r²SCAN gives tetragonal Al1 Cu1 Pd2 (P4/mmm, #123) (superlattice, 1/1 stacking) a formation energy per atom of -0.63 eV atom⁻¹.

MACE-MPA-0 (machine-learned potential) predicts that orthorhombic Co1 Ni1 Rh6 (Pmma, #51) (superlattice, 2/2 stacking) has a Hill-averaged shear modulus GH of 128.3 GPa, a polycrystalline Young's modulus (Hill) of 329.1 GPa, a Poisson's ratio νH in the Hill approximation of 0.283, a longitudinal sound velocity vl (polycrystalline) of 6.143 km/s, a transverse wave speed cT in a polycrystalline solid of 3.381 km/s and a Debye temperature derived from elastic moduli of 470.1 K.

Experiment gives TaC (Fm-3m) a formation enthalpy of -146.5 kJ/mol (298 K). HSE06 predicts that WC-type tantalum carbide (remark: doubtful: it includes the strain energy of another functional's geometry) has a formation energy per atom of -0.25 eV atom⁻¹.

As measured, CrN (Fm-3m) has a refractive index of 2.466 (film, at 564 nm). GGA-PBEsol gives orthorhombic chromium nitride (CrN) (Pnma, #62) a refractive index n (λ = 589 nm) of 3.022, a refractive index n (λ = 193 nm) of 2.346 and an extinction coefficient at 193 nm of 2.449.

PBEsol+DMFT gives tetragonal Co2 Cu1 (I4/mmm, #139) a largest long-lived d-shell local moment in the paramagnetic state of 0.838 μ_B, a highest instantaneous on-site magnetic moment of the d electrons of 1.611 μ_B and a QP mass enhancement of 2.413.

MACE-MPA-0 (machine-learned potential) predicts that hexagonal Ag2 Cu1 In4 Ni1 (P-6m2, #187) (superlattice, 1/1 stacking) has a C44 of 15.32 GPa and a Poisson's ratio νH in the Hill approximation of 0.434.

PET-OMat-S (machine-learned potential) predicts that monoclinic Nb1 W5 (C2/m, #12) has an atomic volume of 16.5 Å³ per atom.

rev-vdW-DF2 predicts that trigonal Mo2 Se4 Te4 Ti1 V1 (P3m1, #156) (superlattice, 2/2 stacking) has a calculated band gap of 0.00 eV.

r²SCAN predicts that tetragonal ordered Ta0.5Nb1.5CoNi (I4mm, #107) (superlattice, 1/1 stacking) has a density ρ of 10.15 g/cm³, a mean nearest-neighbour distance of 2.549 Å, a unit-cell parameter a of 4.441 Å, a lattice parameter c of 11.53 Å, an average distance from Ni to its 9 nearest neighbors of 2.592 Å and an average distance from Co to its 9 nearest neighbors of 2.589 Å.

SevenNet-l3i5 (machine-learned potential) predicts that orthorhombic Ag3 Al2 Cu3 (Pmm2, #25) (superlattice, 1/1 stacking) has a formation energy per atom of -0.08 eV atom⁻¹.

MS2 gives monoclinic Ba2 Br2 C1 N1 P1 (Cm, #8) a strong optical absorption onset E_onset at 10 μm⁻¹ of 3.249 eV, a reflectivity at 589 nm of 13.05 %, a refractive index n (λ = 589 nm) of 2.131, an extinction coefficient at 589 nm of 0.000, a refractive index n (λ = 193 nm) of 1.886 and an extinction coefficient at 193 nm of 0.883.

r2SCAN+rVV10 gives trigonal Br6 Cd1 Cs2 Mn1 (P-3m1, #164) (superlattice, 1/1 stacking) a formation energy per atom of -1.75 eV atom⁻¹.

GGA-PBEsol gives orthorhombic Cr1 Fe1 Pt6 (Pmma, #51) (superlattice, 2/2 stacking) a formation energy per atom of -0.20 eV atom⁻¹.

LDA gives a freestanding sheet of P1 Se2 Ti2 (bilayer, parallel stacking, Se over Se) (remark: doubtful) an E_vac − EF of 5.58 eV.

PET-OMat-S (machine-learned potential) gives rhombohedral Al1 Ca2 La2 Zn2 (R3m, #160) (superlattice, 4/4 stacking) a formation energy per atom of -0.19 eV atom⁻¹.

HSE06 gives a freestanding sheet of indium suboxide (In2O) (2L, parallel, top-layer In over bottom-layer O) a calculated band gap of 0.00 eV.

Measurements on FeSi2 (P4/mmm) find a formation enthalpy of -77.8 kJ/mol (tetragonal). GGA-PBEsol gives tetragonal iron disilicide (FeSi2) (P4/mmm, #123) a formation energy per atom of -0.51 eV atom⁻¹.

PET-OMat-S (machine-learned potential) gives monoclinic Nb1 Pt2 Si2 Ti1 (P2_1/c, #14) (superlattice, 2/2 stacking) an atomic volume of 15.2 Å³ per atom.

HSE12s predicts that orthorhombic ordered IrRh2Al1.5Ga1.5 (Pmmm, #47) (superlattice, 1/1 stacking) has an atomic volume of 13.2 Å³ per atom.

r²SCAN gives tetragonal Ba2 Mg1 N1 Zn1 (P4/mmm, #123) a formation energy per atom of -0.31 eV atom⁻¹.

optB88-vdW predicts that LiNbO3-type magnesium titanate has an orientationally averaged effective hole mass (harmonic average) of 1.853 m0.

r²SCAN predicts that orthorhombic C2 Nb1 W1 (Pmm2, #25) (superlattice, 3/3 stacking) has a calculated band gap of 0.00 eV.

SOGGA gives orthorhombic Cr2 Fe1 Ga1 (Immm, #71) a DOS near EF (about ±0.4 eV) of 0.899 states/eV per atom.

r²SCAN gives orthorhombic Ag2 Pb1 Se3 (Cmc2_1, #36) an atomic volume of 28.9 Å³ per atom.